Cu [No. 225], substitutional-interstitial Al-C pair (Al on the Cu site), 108-site cell, d_pair = 4.04 Å, 1 host neighbor in common, CN(C–Cu) = 6 by r2SCAN -> change in the relaxation volume on pairing 0.0 Å³, largest displacement of a host atom 0.13 Å, Bader charge of Al 1.76 e, shortest Al-Cu distance 2.50 Å, displacement of Al off the lattice site 0.04 Å, Bader charge of C -0.94 e